crystal	symmetry	method	elastic constant (C46) [GPa]
GaAl2As3	Cc	r²SCAN	-12.8